{"formula": "triclinic In₁₈VMo₂O₃₆", "sg": "P1", "xc": "r2SCAN meta-GGA", "remark": "the magnetic order is undecided", "net moment [μB per atom]": 0.0}
{"formula": "rhombohedral In₂Te₂S", "sg": "R3m", "xc": "r2SCAN+rVV10", "net moment [μB per atom]": 0.0}
{"formula": "hexagonal Nb₃Se₃S", "sg": "P6₃/m", "xc": "r2SCAN meta-GGA", "net moment [μB per atom]": 0.0}
{"formula": "cubic PdGa₂", "sg": "Fm-3m", "xc": "r2SCAN meta-GGA", "net moment [μB per atom]": 0.0}